compound  symmetry  functional  density of states within about 0.2 eV of the Fermi level [states/eV per atom]
In2Si  I4/mcm  DFT-HSE06  0.394